At the r²SCAN+rVV10 level, NiF2(110) on a MgAl2Se4(0001) substrate shows an interface separation energy of 0.27 J/m^2, a shortest film–substrate distance of 3.00 Å and an interface dipole (ID) of 0.51 eV.

According to r²SCAN+rVV10, Ti-terminated 211 MAX-structured Ti2AlN(0001) with a Pt3Sn(111) overlayer (remark: this method failed its lab check) has a work of interfacial separation per unit area of 5.03 J/m^2 and a Young–Dupré contact angle of 0 deg.

According to r²SCAN+rVV10, Ca2SiO4(100) on a RbTbSe2(10-11) substrate has an interface separation energy of 0.64 J/m^2, a shortest film–substrate distance of 2.72 Å and an interface dipole (ID) of -0.13 eV.

At the r²SCAN+rVV10 level, GaSb(110) on a GeSe(001) substrate shows an interface separation energy of 0.38 J/m^2, a shortest film–substrate distance of 2.49 Å and an interface dipole (ID) of -0.08 eV.

According to r²SCAN+rVV10, Ta3Al2C(100) on a LaNbO4(110) substrate (remark: this method failed a lab check: work of separation) has an interface separation energy of 1.58 J/m^2.

At the r²SCAN+rVV10 level, Pm-3m LaCd(110) on R-3m RbNdO2(10-14) (remark: this method failed a lab check: work of separation) shows an interface separation energy of 0.95 J/m^2.

According to r²SCAN+rVV10, Pnma PtSi(100) on C2/m As2Te3(001) (remark: this method failed a lab check: work of separation) has an interface separation energy of 1.37 J/m^2.

At the r²SCAN+rVV10 level, GaGeTe(0001) on a GeS(001) substrate shows an interface separation energy of 0.20 J/m^2, a shortest film–substrate distance of 3.45 Å and an interface dipole (ID) of -0.15 eV.

At the r²SCAN+rVV10 level, cubic GaN(110) on a CaTiO3(001) substrate shows an interface separation energy of 1.69 J/m^2, a shortest film–substrate distance of 1.88 Å and an interface dipole (ID) of 1.27 eV.

At the r²SCAN+rVV10 level, Cu3Au(110) on a TiSi2(021) [Cmcm] substrate shows an interface separation energy of 3.08 J/m^2, a shortest film–substrate distance of 2.27 Å and a work function difference (Cu3Au minus TiSi2) of -0.41 eV.

At the r²SCAN+rVV10 level, F-43m InP(110) on C2/m As2Te3(201) shows an interface separation energy of 0.32 J/m^2, a shortest film–substrate distance of 2.50 Å and an interface dipole (ID) of 0.28 eV.

At the r²SCAN+rVV10 level, MgWO4(010) on an InSe(0001) [P-6m2] substrate shows an interface separation energy of 0.28 J/m^2, a shortest film–substrate distance of 3.18 Å and an interface dipole (ID) of -0.03 eV.

At the r²SCAN+rVV10 level, bcc W(111) on a Cr2O3(0001) substrate (remark: this method failed a lab check: work of separation) shows an interface separation energy of 2.93 J/m^2.

At the r²SCAN+rVV10 level, FePt(001) on a hexagonal NbN(10-12) substrate shows an interface separation energy of 4.53 J/m^2, a shortest film–substrate distance of 2.57 Å and a work function difference (FePt minus NbN) of 1.10 eV.

According to r²SCAN+rVV10, ScN(100) on a CaF2(111) substrate has an interface separation energy of 0.86 J/m^2, a shortest film–substrate distance of 2.23 Å and an interface dipole (ID) of 0.49 eV.

According to r²SCAN+rVV10, ThNi2(10-10) on an InGaP2(100) [zincblende (110)] substrate (remark: this method failed a lab check: work of separation) has an interface separation energy of 3.59 J/m^2.